Na2SrTeI2 [Pmmn]; r²SCAN+rVV10; conduction-band effective mass 0.75 m0
silicon carbide (SiC) [Cmc2$_{1}$, no. 36]; r²SCAN, without spin-orbit coupling, over all directions; conduction-band effective mass 0.42 m0 [observed: SiC (α, P63mc): electron mass = 0.6 m_e (averaged effective mass)]
MgSnO$_{2}$(OH)$_{2}$ [P2$_{1}$/c, no. 14]; r²SCAN+rVV10, without spin-orbit coupling, over all directions; conduction-band effective mass 0.35 m0
yttrium arsenate (YAsO$_{4}$) [P4/nbm, no. 125]; HSE06 with spin-orbit coupling where it matters, over all directions; conduction-band effective mass 0.53 m0
lithium gallium oxide (LiGaO$_{2}$) [I4$_{1}$/amd, no. 141]; r²SCAN, without spin-orbit coupling, over all directions; conduction-band effective mass 0.37 m0
TlGa$_{2}$(BO$_{3}$)$_{3}$ [P$\bar{6}$2c, no. 190]; r²SCAN+rVV10; conduction-band effective mass 0.74 m0
magnesium hexafluorostannate (MgSnF$_{6}$) [R$\bar{3}$, no. 148]; DFT (r2SCAN); conduction-band effective mass 0.70 m0
NaLiTe [Pnma]; r²SCAN, over all directions; conduction-band effective mass 0.24 m0
Zn$_{3}$Be$_{10}$S$_{13}$ [P6$_{3}$, no. 173]; r²SCAN, without spin-orbit coupling, over all directions; conduction-band effective mass 0.76 m0
KNa$_{3}$Sr$_{2}$Te$_{2}$I$_{4}$ [C2/m, no. 12]; r²SCAN+rVV10; conduction-band effective mass 0.74 m0
MgZnS2 [I-42d]; r²SCAN, without spin-orbit coupling, over all directions; conduction-band effective mass 0.25 m0
Na2BeSiSe4 [I-4]; r²SCAN, without spin-orbit coupling, over all directions; conduction-band effective mass 0.54 m0
Mg$_{15}$ZnS$_{16}$ [Im$\bar{3}$m, no. 229]; r²SCAN, without spin-orbit coupling, over all directions; conduction-band effective mass 0.35 m0
GeSi2O6 [P42/mnm]; r²SCAN+rVV10, without spin-orbit coupling, over all directions; conduction-band effective mass 0.44 m0
zinc orthotitanate (Zn$_{2}$TiO$_{4}$) [R$\bar{3}$, no. 148]; r²SCAN+rVV10, without spin-orbit coupling, over all directions; conduction-band effective mass 0.69 m0
Mg45Cd3N32 [R3]; r²SCAN, without spin-orbit coupling, over all directions; conduction-band effective mass 0.21 m0
K$_{2}$AgNbS$_{4}$ [Fddd, no. 70]; r²SCAN+rVV10; conduction-band effective mass 1.93 m0
InGaO$_{3}$ [Pnma, no. 62]; HSE06 with spin-orbit coupling where it matters, over all directions; conduction-band effective mass 0.26 m0
CaDy$_{2}$O$_{4}$ [Fd$\bar{3}$m, no. 227]; r²SCAN+rVV10; conduction-band effective mass 0.48 m0
Mg$_{2}$ZnO$_{3}$ [Immm, no. 71]; HSE06 with spin-orbit coupling where it matters, over all directions; conduction-band effective mass 0.33 m0
Bi$_{2}$Si$_{3}$O$_{9}$ [P6$_{3}$/m, no. 176]; DFT (r2SCAN); conduction-band effective mass 0.88 m0
Be$_{6}$Ga$_{8}$AlSi$_{6}$B$_{3}$N$_{24}$ [P1, no. 1]; DFT (r2SCAN); conduction-band effective mass 0.45 m0
Ga$_{4}$Ge$_{3}$O$_{12}$ [P2/m, no. 10]; HSE06 with spin-orbit coupling where it matters, over all directions; conduction-band effective mass 0.29 m0
strontium tetraborate (SrB$_{4}$O$_{7}$) [Pmn2$_{1}$, no. 31]; HSE06 with spin-orbit coupling where it matters, over all directions; conduction-band effective mass 1.29 m0